{"formula": "cubic AuInSn", "sg": "F-43m", "xc": "LAK", "formation energy [eV atom⁻¹]": -0.12}
{"formula": "trigonal BrH2K3", "sg": "P-3m1", "xc": "r2SCAN", "formation energy [eV atom⁻¹]": -0.86}
{"formula": "TaVAl", "sg": "Imma", "xc": "LDA", "formation energy [eV atom⁻¹]": -0.20}
{"formula": "monoclinic S5Sc8Te7", "sg": "C2", "xc": "PBEsol", "formation energy [eV atom⁻¹]": -1.50}
{"formula": "orthorhombic MgO6PbTi2", "sg": "Pmm2", "xc": "PBEsol", "formation energy [eV atom⁻¹]": -2.60}
{"formula": "ZrTa2Pd3Zn6", "sg": "Imm2", "xc": "r2SCAN+rVV10", "formation energy [eV atom⁻¹]": -0.26}
{"formula": "Sc8Se7S5", "sg": "C2", "xc": "PBEsol", "formation energy [eV atom⁻¹]": -1.83}
{"formula": "tetragonal Co2NbSi2Ta", "sg": "P-4m2", "xc": "WC", "formation energy [eV atom⁻¹]": -0.69}